| Formula | Symmetry | Case | Method | Remark | Result |
|---|---|---|---|---|---|
| shandite-type Ni3Sn2S2 | R-3m | - | DFT-PBE | - | electronic density of states near the Fermi level (within about 0.2 eV) 0.530 states/eV per atom |
| Mo4 S1 Se4 Te3 | P3m1 | +3% biaxial strain in (0001), no Poisson relaxation | r²SCAN+rVV10 | without LO-TO splitting | ω_max(Γ) 389 cm^-1 |
| Al2 In1 N1 P2 | I-4m2 | - | DFT-r2SCAN | doubtful: it includes the strain energy of another functional's geometry | E_form -0.60 eV/atom |
| rock-salt LaN | Fm-3m | - | DFT-PBE | - | isotropic shear modulus μ (Hill approximation) 67.53 GPa; Young's modulus (Voigt–Reuss–Hill average) 171.2 GPa; C11 205.4 GPa; C12 81.51 GPa; C44 71.51 GPa; Poisson's ratio νH in the Hill approximation 0.268 |